Computed values

When Co2Ni2Ga3Hg in Fmmm is calculated with rev-vdW-DF2 (remark: doubtful: it includes the strain energy of another functional's geometry), the energy of mixing from CoNiGa2 and CoNiHg2 in the P4/mmm structure is 66.54 meV/atom.

We ran PBEsol on Co2Ni2GaHg3 in Fmmm (remark: doubtful: the cell and its end members may not have kept one structure) and found that its energy of mixing from CoNiGa2 and CoNiHg2 in the P4/mmm structure is 48.51 meV/atom.